Relaxed structures from a DFT study of interstitial H near the interface of orthorhombic HfO2(100) on amorphous Al2O3

They can include metastable forms and reference structures, such as a clean host or a free molecule. Learned potentials proposed many of the starting structures, and made any amorphous part.

A periodic cell (Al54HHf50O181, charge +1), relaxed in r2SCAN:
286
Lattice="11.2608 0 0 0.0512 11.2991 0 0 0 24.4026" pbc="T T T"
O 7.096 3.95 0.021
O 6.186 1.584 0.088
O 3.616 8.158 0.106
O 7.452 8.716 0.137
O 4.504 10.736 0.092
O 1.393 3.413 0.161
O 4.676 4.471 0.234
O 8.587 6.117 0.154
O 10.054 10.063 0.365
O 8.978 2.187 0.508
O 11.092 6.468 0.529
O 1.831 10.96 0.532
Hf 6.422 11.043 0.923
Hf 4.134 6.372 1.046
Hf 1.911 1.669 1.119
Hf 8.833 4.247 1.127
Hf 11.068 8.344 1.208
Hf 1.073 5.073 1.408
Hf 9.855 0.628 1.539
Hf 5.529 3.026 1.45
Hf 7.523 7.202 1.496
Hf 3.259 9.698 1.456
O 3.775 1.798 1.821
O 8.163 10.902 1.973
O 10.604 4.033 2.074
O 1.553 8.546 2.062
O 5.911 6.149 2.223
O 9.437 7.904 2.4
O 0.446 1.144 2.484
O 7.31 3.401 2.539
O 2.815 5.623 2.513
O 5.108 10.169 2.457
O 6.063 1.2 2.68
O 3.873 7.959 2.717
O 1.643 3.38 2.762
O 8.351 5.648 2.777
O 10.579 10.216 2.827
O 0.413 6.348 3.132
O 7.108 8.503 3.127
O 2.674 10.869 3.144
O 9.391 1.747 3.229
O 4.894 3.915 3.23
Hf 4.353 0.634 3.698
Hf 8.803 9.625 3.677
Hf 11.124 2.884 3.755
Hf 6.592 5.105 3.837
Hf 2.131 7.395 3.765
Hf 7.543 1.828 4.053
Hf 3.077 4.067 4.094
Hf 9.861 6.341 4.056
Hf 5.328 8.617 4.073
Hf 0.828 10.853 4.083
O 3.178 1.998 4.625
O 0.963 8.81 4.646
O 7.705 11.055 4.624
O 9.977 4.306 4.664
O 5.447 6.568 4.699
O 0.167 1.286 5.116
O 2.422 5.809 5.114
O 9.197 8.079 5.072
O 4.689 10.359 5.106
O 6.925 3.526 5.169
O 5.786 1.293 5.343
O 1.312 3.536 5.381
O 8.069 5.807 5.361
O 3.557 8.085 5.359
O 10.333 10.333 5.395
O 8.806 2.017 5.832
O 4.327 4.272 5.849
O 11.077 6.543 5.824
O 6.595 8.817 5.818
O 2.085 11.041 5.846
Hf 1.957 1.783 6.375
Hf 8.728 4.064 6.378
Hf 4.224 6.332 6.378
Hf 10.979 8.598 6.362
Hf 6.502 10.859 6.357
Hf 9.959 0.613 6.696
Hf 5.488 2.854 6.72
Hf 0.972 5.119 6.702
Hf 7.751 7.393 6.69
Hf 3.267 9.655 6.714
O 3.777 1.697 7.298
O 10.54 3.952 7.307
O 6.063 6.231 7.266
O 1.547 8.524 7.279
O 8.301 10.768 7.296
O 0.481 1.107 7.722
O 7.26 3.392 7.749
O 2.743 5.634 7.69
O 9.518 7.918 7.745
O 5.064 10.156 7.777
O 6.142 1.131 8.004
O 1.622 3.358 8.022
O 8.45 5.628 7.963
O 3.922 7.897 7.98
O 10.645 10.147 7.985
O 9.387 1.734 8.491
O 4.912 3.965 8.487
O 0.408 6.244 8.458
O 7.184 8.476 8.458
O 2.716 10.735 8.499
Hf 4.391 0.566 9.016
Hf 11.083 2.837 9.02
Hf 6.643 5.115 8.961
Hf 2.135 7.355 8.959
Hf 8.856 9.678 9.027
Hf 3.104 3.967 9.328
Hf 9.868 6.363 9.325
Hf 0.845 10.771 9.269
Hf 7.582 1.819 9.403
Hf 5.391 8.562 9.354
O 3.193 1.935 9.92
O 5.426 6.507 9.874
O 0.954 8.751 9.901
O 10.075 4.337 10.037
O 7.686 11.082 9.957
O 2.446 5.705 10.202
O 0.199 1.183 10.285
O 6.975 3.569 10.336
O 9.298 8.102 10.39
O 8.041 5.869 10.514
O 4.74 10.278 10.474
O 3.511 7.994 10.633
O 10.284 10.386 10.588
O 5.721 1.317 10.681
O 1.306 3.446 10.692
O 6.741 8.786 11.026
O 8.837 2.009 11.161
O 4.299 4.202 11.221
O 11.035 6.58 11.197
H 5.911 6.692 11.174
O 2.108 10.866 11.174
Hf 1.878 1.545 11.497
Hf 8.559 4.135 11.625
Hf 3.881 6.189 11.64
Hf 11.053 8.721 11.616
Hf 6.502 10.78 11.674
Hf 0.666 4.955 11.874
Hf 7.994 7.411 11.947
Hf 9.977 0.6 12.137
Hf 3.371 9.488 12.065
Hf 5.31 2.706 12.189
O 5.905 6.673 12.221
O 3.399 1.936 12.744
O 10.331 4.037 12.697
O 2.214 5.879 12.7
O 8.401 10.606 12.657
O 1.515 8.485 12.759
O 0.402 1.61 12.904
O 7.083 3.357 12.949
O 8.303 5.688 13.066
O 9.679 8.063 13.113
O 5.19 9.679 13.124
O 11.084 10.304 13.069
O 6.062 0.874 13.171
O 3.812 7.558 13.36
Al 5.597 7.793 13.829
O 7.36 8.206 13.772
O 9.393 1.878 13.926
O 1.33 3.841 13.87
O 2.873 10.387 13.862
Al 10.921 2.9 13.971
Al 2.062 7.11 14.04
O 4.385 3.794 14.08
Al 8.636 9.482 14.061
Al 2.866 2.885 14.152
Al 1.196 9.895 14.172
Al 7.911 2.708 14.348
O 0.293 6.33 14.475
Al 7.661 5.719 14.717
O 5.907 6.074 14.696
Al 10.15 7.343 14.748
Al 6.356 0.347 14.815
Al 4.176 9.924 15.01
Al 4.457 5.165 15.151
O 7.723 10.51 15.227
O 2.735 5.789 15.305
O 1.576 8.401 15.259
O 8.08 4.125 15.399
Al 0.955 4.912 15.393
O 5.214 8.485 15.443
O 9.989 9.043 15.371
O 6.938 1.831 15.469
O 2.303 2.137 15.542
O 10.768 3.804 15.598
O 0.762 10.967 15.595
O 8.872 6.598 15.708
O 4.971 0.004 15.776
Al 1.62 0.932 16.503
O 3.193 9.937 16.511
Al 10.957 9.965 16.561
Al 9.337 3.947 16.671
O 4.423 4.872 16.902
Al 2.189 8.622 16.929
Al 8.148 10.265 16.929
Al 6.06 8.112 16.965
Al 7.268 1.986 17.168
O 1.161 5.217 17.202
O 9.011 2.304 17.301
O 7.798 8.594 17.289
O 6.606 6.426 17.375
O 9.741 10.861 17.414
Al 2.913 5.65 17.451
Al 4.306 10.989 17.475
Al 8.51 6.868 17.638
O 7.212 0.291 17.709
O 0.422 1.378 17.745
O 3.097 7.373 17.723
O 2.775 0.693 17.839
O 0.708 9.174 17.782
O 6.384 3.198 17.917
Al 5.896 4.844 17.888
O 5.309 9.404 17.875
O 8.95 5.07 17.971
O 10.28 7.16 18.212
Al 10.022 1.165 18.268
Al 0.209 5.862 18.563
O 5.011 0.26 19.024
Al 1.617 1.128 19.154
O 3.103 5.361 19.269
Al 11.291 8.342 19.272
Al 6.867 0.124 19.434
O 1.213 7.016 19.445
O 5.808 4.955 19.649
Al 4.982 9.254 19.574
O 1.66 2.885 19.706
O 7.94 6.81 19.693
Al 3.052 7.255 19.728
O 10.157 2.169 19.779
O 10.804 4.778 19.774
O 4.97 7.506 19.832
O 3.197 9.214 19.803
O 8.78 0.227 19.906
Al 8.994 5.153 19.942
O 0.513 11.172 19.945
O 9.768 8.899 20.111
Al 3.043 3.9 20.212
O 6.784 1.631 20.348
O 4.425 2.838 20.281
O 8.063 3.724 20.299
Al 6.264 6.47 20.32
O 6.439 9.984 20.328
Al 4.403 1.094 20.438
Al 0.087 3.248 20.407
Al 6.23 3.385 20.425
O 2.719 0.595 20.51
Al 8.565 2.016 20.617
Al 10.211 10.576 20.638
Al 2.037 10.239 20.726
O 0.805 8.939 20.952
Al 8.858 7.696 21.123
O 9.261 5.997 21.56
O 3.018 7.177 21.773
O 4.986 0.316 21.945
O 2.527 4.301 21.912
O 7.71 8.703 22.044
O 0.227 2.779 22.108
O 6.373 6.257 22.056
Al 6.313 10.276 22.079
O 6.164 3.517 22.246
O 8.698 2.075 22.388
O 0.464 6.336 22.423
Al 0.281 8.093 22.387
O 2.76 10.094 22.404
O 10.247 10.573 22.388
O 5.267 8.889 22.524
Al 2.129 5.901 22.623
Al 3.569 8.546 22.783
Al 1.803 2.994 22.898
O 9.834 7.989 22.89
Al 3.643 0.157 23.104
Al 6.546 7.774 23.099
Al 7.222 2.487 23.334
Al 10.016 6.005 23.278
O 2.745 1.622 23.401
Al 10.152 2.48 23.403
Al 6.018 4.973 23.376
Al 8.82 9.579 23.386
O 7.417 10.869 23.362
O 10.005 4.232 23.767
O 0.83 8.92 23.809
Al 0.277 10.665 23.783
O 11.136 1.118 24.208
O 2.425 5.836 24.35
O 5.893 6.671 24.316

A periodic cell (Al54HHf50O181, net moment 1 μB), relaxed in r2SCAN:
286
Lattice="11.2608 0 0 0.0512 11.2991 0 0 0 24.4026" pbc="T T T"
O 7.1 3.955 0.018
O 6.183 1.591 0.085
O 3.617 8.161 0.11
O 7.471 8.7 0.128
O 4.506 10.739 0.092
O 1.392 3.415 0.157
O 4.677 4.473 0.231
O 8.593 6.114 0.157
O 10.058 10.057 0.366
O 8.977 2.187 0.509
O 11.095 6.47 0.528
O 1.834 10.963 0.531
Hf 6.419 11.06 0.935
Hf 1.913 1.674 1.122
Hf 8.835 4.248 1.134
Hf 4.138 6.377 1.051
Hf 11.072 8.342 1.216
Hf 1.077 5.077 1.413
Hf 9.859 0.629 1.544
Hf 5.532 3.035 1.454
Hf 7.531 7.205 1.503
Hf 3.264 9.704 1.463
O 3.777 1.805 1.815
O 8.165 10.906 1.966
O 10.61 4.034 2.071
O 1.56 8.551 2.062
O 5.918 6.147 2.217
O 9.441 7.909 2.405
O 0.452 1.15 2.488
O 7.315 3.406 2.536
O 2.818 5.629 2.514
O 5.112 10.179 2.458
O 6.064 1.208 2.677
O 3.88 7.966 2.717
O 1.647 3.386 2.759
O 8.357 5.653 2.781
O 10.582 10.223 2.826
O 0.417 6.358 3.129
O 7.111 8.509 3.124
O 2.678 10.876 3.146
O 9.397 1.752 3.227
O 4.897 3.921 3.227
Hf 4.357 0.642 3.708
Hf 8.809 9.632 3.688
Hf 11.13 2.891 3.762
Hf 6.596 5.114 3.845
Hf 2.136 7.407 3.774
Hf 7.55 1.834 4.06
Hf 3.081 4.076 4.1
Hf 9.868 6.35 4.07
Hf 5.334 8.627 4.083
Hf 0.83 10.864 4.095
O 3.179 2.006 4.625
O 0.965 8.822 4.642
O 7.703 11.062 4.614
O 9.981 4.312 4.66
O 5.45 6.577 4.692
O 0.169 1.299 5.127
O 2.425 5.82 5.112
O 9.201 8.09 5.077
O 4.691 10.371 5.109
O 6.927 3.533 5.163
O 5.791 1.303 5.339
O 1.314 3.548 5.376
O 8.075 5.815 5.364
O 3.565 8.095 5.358
O 10.332 10.347 5.386
O 8.807 2.021 5.826
O 4.333 4.284 5.839
O 11.081 6.555 5.824
O 6.603 8.827 5.814
O 2.078 11.05 5.854
Hf 1.956 1.798 6.39
Hf 8.732 4.067 6.386
Hf 4.228 6.347 6.385
Hf 10.986 8.624 6.38
Hf 6.507 10.87 6.367
Hf 9.964 0.617 6.717
Hf 5.492 2.865 6.723
Hf 0.978 5.132 6.709
Hf 7.76 7.407 6.7
Hf 3.266 9.666 6.734
O 3.778 1.701 7.293
O 10.547 3.963 7.304
O 6.07 6.252 7.256
O 1.558 8.507 7.262
O 8.307 10.768 7.288
O 0.478 1.142 7.75
O 7.259 3.407 7.737
O 2.75 5.651 7.687
O 9.534 7.929 7.748
O 5.085 10.156 7.776
O 6.139 1.14 7.999
O 1.645 3.372 8.003
O 8.454 5.64 7.96
O 3.93 7.907 7.983
O 10.667 10.181 7.976
O 9.371 1.751 8.48
O 4.919 4.005 8.457
O 0.411 6.241 8.463
O 7.196 8.477 8.462
O 2.738 10.715 8.501
Hf 4.389 0.572 9.019
Hf 11.095 2.835 9.015
Hf 6.646 5.131 8.959
Hf 2.132 7.378 8.966
Hf 8.895 9.68 9.028
Hf 3.123 3.998 9.32
Hf 9.872 6.351 9.335
Hf 7.579 1.817 9.419
Hf 5.399 8.576 9.361
Hf 0.866 10.845 9.359
O 5.43 6.522 9.871
O 0.961 8.744 9.909
O 7.698 11.066 9.943
O 3.335 2.024 9.951
O 10.052 4.326 10.026
O 2.436 5.722 10.208
O 6.95 3.584 10.317
O 11.225 1.228 10.411
O 9.294 8.089 10.393
O 8.034 5.868 10.518
O 4.732 10.29 10.488
O 1.299 3.45 10.626
O 3.514 8.006 10.638
O 10.283 10.352 10.593
O 5.761 1.298 10.677
O 6.73 8.784 11.036
O 8.74 2.007 11.197
O 4.304 4.246 11.219
O 11.032 6.566 11.202
H 5.903 6.7 11.177
O 2.049 10.816 11.233
Hf 1.841 1.54 11.381
Hf 8.533 4.121 11.627
Hf 3.872 6.208 11.647
Hf 11.061 8.714 11.616
Hf 6.523 10.786 11.675
Hf 0.673 4.942 11.856
Hf 7.991 7.409 11.948
Hf 9.999 0.625 12.122
Hf 5.269 2.696 12.149
Hf 3.369 9.496 12.075
O 5.9 6.68 12.225
O 8.389 10.588 12.648
O 3.385 1.919 12.686
O 10.33 4.035 12.67
O 2.203 5.882 12.705
O 1.508 8.476 12.78
O 0.408 1.605 12.92
O 7.032 3.379 12.946
O 8.301 5.684 13.067
O 9.678 8.053 13.118
O 11.06 10.293 13.083
O 6.063 0.879 13.169
O 5.198 9.683 13.161
O 3.806 7.561 13.374
Al 5.596 7.792 13.832
O 7.365 8.189 13.789
O 9.37 1.904 13.914
O 1.318 3.845 13.861
O 2.874 10.379 13.881
Al 10.912 2.898 13.951
Al 2.05 7.112 14.046
Al 8.646 9.48 14.049
Al 2.836 2.846 14.094
O 4.348 3.775 14.06
Al 1.19 9.896 14.164
Al 7.872 2.71 14.328
O 0.289 6.33 14.493
Al 7.646 5.719 14.709
O 5.89 6.059 14.694
Al 10.141 7.335 14.75
Al 6.359 0.336 14.802
Al 4.19 9.913 15.003
Al 4.444 5.136 15.135
O 7.734 10.508 15.226
O 2.73 5.785 15.318
O 1.564 8.4 15.271
O 8.052 4.122 15.394
Al 0.952 4.901 15.385
O 9.98 9.031 15.39
O 6.93 1.821 15.469
O 2.309 2.131 15.521
O 5.22 8.47 15.455
O 10.757 3.807 15.586
O 0.764 10.959 15.602
O 8.867 6.581 15.713
O 5.036 11.289 15.782
Al 1.634 0.928 16.485
O 3.206 9.922 16.514
Al 9.323 3.955 16.646
Al 10.966 9.949 16.563
O 4.427 4.857 16.894
Al 2.193 8.616 16.928
Al 8.163 10.26 16.924
Al 6.069 8.106 16.967
Al 7.268 1.977 17.163
O 1.159 5.198 17.203
O 9.012 2.308 17.28
O 7.806 8.59 17.297
Al 2.912 5.639 17.43
O 6.608 6.421 17.379
O 9.756 10.861 17.422
Al 4.315 10.979 17.47
Al 8.513 6.858 17.633
O 7.234 0.285 17.718
O 0.443 1.392 17.732
O 3.089 7.361 17.728
O 2.782 0.684 17.828
O 0.713 9.164 17.792
O 6.389 3.187 17.925
Al 5.899 4.834 17.88
O 5.316 9.393 17.883
O 8.943 5.059 17.969
Al 10.044 1.186 18.22
O 10.283 7.144 18.215
Al 0.212 5.844 18.562
O 5.019 0.262 19.013
Al 1.628 1.116 19.144
O 3.103 5.346 19.259
Al 11.294 8.326 19.275
Al 6.871 0.109 19.44
O 1.21 6.995 19.455
O 5.814 4.949 19.644
Al 4.977 9.238 19.576
O 1.657 2.869 19.71
O 7.942 6.803 19.694
Al 3.05 7.238 19.72
O 10.146 2.136 19.763
O 10.8 4.754 19.767
O 4.966 7.491 19.834
O 3.195 9.201 19.801
Al 8.992 5.141 19.938
O 0.519 11.166 19.944
O 8.746 0.196 19.963
O 9.775 8.889 20.111
Al 3.037 3.891 20.209
O 4.421 2.834 20.281
O 8.068 3.707 20.298
Al 6.268 6.462 20.317
O 6.421 9.976 20.334
Al 4.415 1.088 20.433
O 6.769 1.624 20.35
Al 0.076 3.221 20.398
Al 6.23 3.378 20.419
O 2.731 0.582 20.499
Al 8.556 1.99 20.618
Al 10.21 10.57 20.638
Al 2.04 10.231 20.724
O 0.811 8.929 20.952
Al 8.862 7.689 21.123
O 9.266 5.988 21.557
O 3.022 7.17 21.777
O 4.986 0.314 21.949
O 2.52 4.296 21.909
O 7.714 8.702 22.038
O 0.217 2.766 22.102
O 6.381 6.254 22.054
Al 6.313 10.273 22.084
O 6.164 3.52 22.243
O 8.694 2.071 22.389
O 0.467 6.332 22.425
Al 0.284 8.09 22.389
O 2.764 10.089 22.401
O 10.259 10.566 22.388
O 5.271 8.883 22.53
Al 2.131 5.896 22.625
Al 3.572 8.54 22.786
Al 1.793 2.989 22.893
O 9.835 7.982 22.884
Al 3.641 0.155 23.105
Al 6.555 7.771 23.099
Al 7.22 2.493 23.334
Al 10.018 6 23.28
O 2.739 1.619 23.393
Al 10.146 2.476 23.406
Al 6.017 4.975 23.376
Al 8.822 9.574 23.389
O 7.416 10.863 23.369
O 10.006 4.229 23.765
O 0.832 8.916 23.811
Al 0.28 10.662 23.787
O 11.134 1.116 24.209
O 5.892 6.671 24.312
O 2.428 5.837 24.352

A periodic cell (Al54HHf50O181, net moment 1 μB), relaxed in r2SCAN:
286
Lattice="11.2608 0 0 0.0512 11.2991 0 0 0 24.4026" pbc="T T T"
O 7.092 3.955 0.025
O 6.177 1.591 0.086
O 3.611 8.161 0.107
O 7.469 8.697 0.127
O 4.499 10.738 0.091
O 1.389 3.415 0.16
O 4.67 4.472 0.227
O 8.586 6.113 0.159
O 10.05 10.061 0.364
O 8.963 2.187 0.506
O 11.088 6.472 0.53
O 1.825 10.965 0.532
Hf 6.409 11.061 0.938
Hf 4.13 6.377 1.048
Hf 1.902 1.673 1.125
Hf 8.826 4.25 1.136
Hf 11.06 8.346 1.217
Hf 1.067 5.076 1.413
Hf 9.845 0.629 1.544
Hf 5.523 3.035 1.453
Hf 7.52 7.203 1.503
Hf 3.253 9.702 1.459
O 3.767 1.804 1.814
O 8.155 10.902 1.967
O 10.6 4.032 2.071
O 1.548 8.549 2.061
O 5.908 6.142 2.214
O 9.43 7.907 2.407
O 0.438 1.149 2.49
O 7.304 3.405 2.541
O 2.807 5.628 2.513
O 5.099 10.177 2.456
O 6.053 1.205 2.676
O 3.868 7.963 2.711
O 1.633 3.384 2.759
O 8.345 5.652 2.782
O 10.57 10.219 2.821
O 0.402 6.353 3.132
O 7.098 8.506 3.125
O 2.663 10.875 3.143
O 9.381 1.749 3.228
O 4.884 3.919 3.226
Hf 4.342 0.641 3.705
Hf 8.798 9.629 3.688
Hf 11.113 2.893 3.764
Hf 6.584 5.111 3.844
Hf 2.122 7.406 3.771
Hf 7.535 1.833 4.064
Hf 3.066 4.072 4.096
Hf 9.853 6.346 4.074
Hf 5.319 8.623 4.079
Hf 0.813 10.866 4.089
O 3.161 2.004 4.62
O 0.949 8.822 4.642
O 7.685 11.056 4.613
O 9.957 4.309 4.66
O 5.429 6.57 4.684
O 0.148 1.3 5.127
O 2.406 5.816 5.111
O 9.181 8.087 5.081
O 4.671 10.367 5.098
O 6.908 3.533 5.167
O 5.776 1.298 5.339
O 3.546 8.09 5.345
O 1.297 3.548 5.372
O 8.058 5.814 5.37
O 10.312 10.346 5.379
O 8.784 2.017 5.83
O 4.312 4.276 5.839
O 11.06 6.552 5.829
O 6.581 8.818 5.82
O 2.05 11.054 5.848
Hf 1.939 1.802 6.388
Hf 8.705 4.066 6.397
Hf 4.208 6.336 6.373
Hf 10.963 8.622 6.377
Hf 6.49 10.864 6.361
Hf 9.949 0.616 6.714
Hf 5.474 2.86 6.727
Hf 0.958 5.128 6.708
Hf 7.739 7.398 6.71
Hf 3.227 9.664 6.711
O 6.047 6.255 7.249
O 3.761 1.686 7.283
O 10.529 3.954 7.29
O 1.527 8.498 7.258
O 8.29 10.76 7.29
O 0.465 1.14 7.748
O 7.24 3.396 7.744
O 2.731 5.645 7.69
O 5.05 10.145 7.747
O 9.515 7.927 7.761
O 3.879 7.906 7.948
O 6.116 1.123 8.005
O 1.631 3.373 8.001
O 8.412 5.648 7.975
O 10.655 10.18 7.969
O 9.357 1.732 8.481
O 4.9 3.988 8.455
O 0.384 6.226 8.471
O 7.17 8.479 8.489
O 2.72 10.701 8.496
Hf 4.359 0.567 9.019
Hf 11.079 2.835 9.012
Hf 6.594 5.139 8.996
Hf 2.098 7.365 8.976
Hf 8.892 9.675 9.026
Hf 3.102 4.022 9.32
Hf 9.841 6.338 9.345
Hf 5.324 8.556 9.266
Hf 7.561 1.805 9.405
Hf 0.852 10.847 9.359
O 5.345 6.518 9.805
O 3.326 2.038 9.939
O 0.936 8.742 9.907
O 9.988 4.298 9.967
O 7.67 11.03 9.954
O 2.431 5.734 10.226
O 6.946 3.562 10.319
O 11.216 1.233 10.415
O 9.237 8.08 10.423
O 4.75 10.287 10.465
O 1.291 3.467 10.624
O 8.023 5.826 10.55
O 3.512 8.046 10.621
O 10.275 10.347 10.59
O 5.743 1.31 10.691
O 6.667 8.766 11.068
O 8.721 1.976 11.193
O 4.348 4.278 11.209
O 11.031 6.557 11.198
O 2.048 10.828 11.226
Hf 1.838 1.554 11.373
Hf 8.572 4.07 11.619
Hf 4.06 6.278 11.594
H 6.029 8.218 11.616
Hf 11.043 8.704 11.619
Hf 6.502 10.869 11.704
Hf 0.796 5.002 11.871
Hf 8.004 7.296 12.011
Hf 10.003 0.618 12.129
Hf 3.371 9.522 12.083
Hf 5.282 2.742 12.151
O 5.905 6.856 12.312
O 10.399 4.048 12.606
O 8.379 10.584 12.646
O 3.395 1.926 12.664
O 2.348 5.9 12.702
O 1.504 8.486 12.771
O 0.419 1.596 12.926
O 7.042 3.409 12.952
O 8.334 5.638 13.11
O 9.691 8.025 13.131
O 5.218 9.779 13.139
O 11.042 10.285 13.091
O 6.115 0.942 13.19
O 3.822 7.666 13.409
O 1.357 3.857 13.841
O 7.393 8.18 13.835
O 9.373 1.943 13.879
Al 10.931 2.924 13.914
Al 5.626 7.717 13.915
O 2.869 10.393 13.886
Al 2.105 7.125 14.026
Al 2.853 2.83 14.087
O 4.382 3.736 14.076
Al 8.66 9.473 14.051
Al 1.19 9.89 14.164
Al 7.866 2.711 14.329
O 0.329 6.319 14.452
Al 6.378 0.336 14.813
Al 7.674 5.698 14.756
O 5.912 6.016 14.756
Al 10.181 7.327 14.757
Al 4.204 9.909 14.988
Al 4.457 5.089 15.16
O 7.761 10.516 15.23
O 2.762 5.775 15.328
O 1.568 8.391 15.27
O 8.07 4.102 15.423
Al 0.985 4.904 15.373
O 10.001 9.021 15.394
O 6.948 1.82 15.486
O 2.31 2.136 15.518
O 5.257 8.483 15.476
O 10.781 3.813 15.563
O 0.771 10.955 15.604
O 8.911 6.566 15.729
O 5.046 11.287 15.776
Al 1.636 0.93 16.481
O 3.227 9.908 16.506
Al 10.982 9.941 16.569
Al 9.362 3.943 16.652
O 4.436 4.829 16.919
Al 2.208 8.608 16.924
Al 8.182 10.257 16.928
Al 6.092 8.108 16.992
Al 7.295 1.979 17.175
O 1.168 5.202 17.198
O 9.041 2.3 17.29
O 7.828 8.587 17.307
Al 2.925 5.635 17.435
O 6.629 6.415 17.39
O 9.775 10.85 17.431
Al 4.326 10.975 17.464
Al 8.538 6.853 17.644
O 7.251 0.283 17.72
O 0.452 1.393 17.735
O 3.106 7.356 17.731
O 2.788 0.674 17.82
O 0.733 9.159 17.796
O 6.415 3.184 17.948
Al 5.915 4.827 17.892
O 5.332 9.396 17.896
O 8.977 5.052 17.975
Al 10.057 1.171 18.241
O 10.3 7.146 18.222
Al 0.225 5.843 18.566
O 5.03 0.272 19.006
Al 1.639 1.114 19.14
O 3.111 5.345 19.265
Al 0.047 8.326 19.279
Al 6.878 0.111 19.437
O 1.223 6.995 19.458
Al 4.986 9.235 19.586
O 1.67 2.865 19.713
O 5.822 4.947 19.653
O 7.957 6.797 19.696
Al 3.061 7.235 19.723
O 10.162 2.139 19.774
O 10.82 4.757 19.78
O 4.981 7.489 19.836
O 3.206 9.197 19.808
Al 9.01 5.137 19.946
O 0.526 11.164 19.94
O 8.765 0.2 19.951
O 9.784 8.886 20.115
Al 3.049 3.89 20.214
O 4.432 2.833 20.285
O 8.081 3.706 20.303
Al 6.282 6.459 20.321
O 6.428 9.983 20.338
Al 4.423 1.088 20.431
O 6.783 1.62 20.357
Al 0.092 3.222 20.404
Al 6.243 3.374 20.421
O 2.74 0.578 20.494
Al 8.568 1.99 20.622
Al 10.22 10.567 20.638
Al 2.047 10.229 20.724
O 0.818 8.93 20.956
Al 8.87 7.688 21.128
O 9.273 5.986 21.563
O 3.03 7.168 21.778
O 4.987 0.316 21.949
O 2.526 4.297 21.912
O 7.716 8.701 22.037
O 0.224 2.77 22.109
O 6.39 6.253 22.057
Al 6.313 10.278 22.087
O 6.174 3.518 22.246
O 8.7 2.069 22.392
O 0.469 6.336 22.428
Al 0.285 8.093 22.394
O 2.765 10.09 22.402
O 10.261 10.568 22.388
O 5.273 8.885 22.528
Al 2.133 5.898 22.625
Al 3.575 8.542 22.785
Al 1.799 2.993 22.899
O 9.836 7.984 22.888
Al 3.641 0.158 23.103
Al 6.556 7.771 23.099
Al 7.228 2.49 23.343
Al 10.019 6.001 23.285
O 2.737 1.619 23.396
Al 10.149 2.479 23.408
Al 6.016 4.973 23.376
Al 8.819 9.575 23.389
O 7.415 10.864 23.372
O 10.004 4.23 23.771
O 0.828 8.92 23.816
Al 0.275 10.665 23.789
O 11.128 1.119 24.215
O 5.883 6.673 24.311
O 2.421 5.836 24.353
